DFT results

DFT (r2SCAN) predicts that a Ga atom (neighbours O at 1.82, 1.83 and 1.89 Å; H at 1.59 Å; nearest metal In at 3.19 Å; 1.59 Å from the defect) at an O vacancy holding one H (charge +1; as H on metal; the missing O was bonded to 2 In and 1 Ga; nearest metals Ga at 1.8 Å, In at 2.3 Å, In at 2.4 Å, Ga at 3.3 Å and Zn at 3.4 Å) in low-density a-InGaZnO4 model with ρ = 4.75 g·cm⁻³ (remark: such values missed their lab check; a learned potential made the glass) has a ⁷¹Ga quadrupole coupling constant (C_Q) of 12.2 MHz and an asymmetry parameter of the nuclear quadrupole interaction of 0.34.